Calculated properties

At the r²SCAN+rVV10 level, the reaction Ru(tmm)(CO)3 → C7H5O3Ru* + H* (by C-H scission; Ru(tmm)(CO)3 = tricarbonyl(trimethylenemethane)ruthenium) at a full inhibitor layer of trimethoxy(propyl)silane (bound by Si(nPr)(OMe)3 → SiC6H15O3* + ½ H2; 1.9 per nm²) on clean Ru(0001) (supercell area of 1.57 nm²) (remark: an unconfirmed saddle; the inhibitors move aside, over an unknown barrier) shows a Bader charge of the reacting Ru atom at the transition state of 0.11 e, a Bader charge of the reacting C atom at the transition state of -0.30 e and a Bader charge of the reacting H atom at the transition state of -0.07 e.